DFT results

vdW-DF2 predicts that a neutral vacant copper site (Va_Cu) in Ba₂Cu₂CoO₂S₂ (#139) (cell size N_atoms = 36) (remark: doubtful) has a near-E_F spin polarization of -55.99 %.
DFT (PBEsol) predicts that Ga substituting for Zn in FeZnO3 (R-3) (1 in 8) (remark: doubtful: two programs disagree under PBEsol) has a near-E_F spin polarization of -75.50 %, a net spin magnetic moment per cell of 18.96 Bohr magnetons and a largest atomic spin magnetic moment of 3.752 Bohr magnetons.